| compound | system | functional | surface energy of the lowest termination of (110) [J/m²] | work function of the lowest termination of (110) [eV] |
|---|---|---|---|---|
| antiperovskite Y3InC | face: (1 1 0) | r²SCAN | 1.32 | 2.90 |